RhAl3 (P63/mmc), (11-20) surface, 8.5 Å film; HISS; density of states within about 0.2 eV of the Fermi energy: 0.215 states/eV per atom
PdIr<sub>5</sub> (10-10) (P-3m1), 7.0-Å-thick slab; BLYP (remark: doubtful); density of states within about 0.2 eV of the Fermi energy: 1.232 states/eV per atom
Mo<sub>2</sub>WSi<sub>6</sub> (010) (Fmmm), 7.8-Å-thick slab; SG4; density of states within about 0.2 eV of the Fermi energy: 0.589 states/eV per atom
InPd<sub>3</sub> (311) (Pm-3m), 4.8-Å-thick slab; r2SCAN; density of states within about 0.2 eV of the Fermi energy: 0.566 states/eV per atom
Ca<sub>3</sub>Sr<sub>7</sub> (100) (P-1), 11.1-Å-thick slab; PBEsol (remark: doubtful); density of states within about 0.2 eV of the Fermi energy: 1.375 states/eV per atom
LaIrSn3 (I4mm), (100) surface, 7.1 Å film; HSE12s; density of states within about 0.2 eV of the Fermi energy: 0.417 states/eV per atom
Nb<sub>2</sub>Ta<sub>2</sub>Ti (110) (C2/m), 4.3-Å-thick slab; r2SCAN; density of states within about 0.2 eV of the Fermi energy: 1.298 states/eV per atom
Zn<sub>5</sub>Pd (010) (Cmmm), 17.3-Å-thick slab; PBEsol; density of states within about 0.2 eV of the Fermi energy: 0.289 states/eV per atom
Pt<sub>4</sub>Co, thin (10-11)-oriented layer, thickness ≈ 7 Å, indexed as {733} in the underlying cubic cell, Ni substituted for the outermost Pt; vdW-DF-cx; density of states within about 0.2 eV of the Fermi energy: 1.506 states/eV per atom; electron spin polarization in an energy window around E<sub>F</sub>: -30.53 %; max. atomic spin moment m<sub>s</sub>: 1.912 Bohr magnetons
SnGaPd<sub>2</sub>Sr (100) (P4/nmm), 9.2-Å-thick slab; vdW-DF3-opt1; density of states within about 0.2 eV of the Fermi energy: 0.632 states/eV per atom
hcp elemental silver (P6<sub>3</sub>/mmc); HSE06; density of states within about 0.2 eV of the Fermi energy: 0.244 states/eV per atom; ⟨v<sub>F</sub>⟩: 15.58 10⁵ m/s
CuMgSb (10-10) (P6<sub>3</sub>mc), 11.2-Å-thick slab; MS0; density of states within about 0.2 eV of the Fermi energy: 0.186 states/eV per atom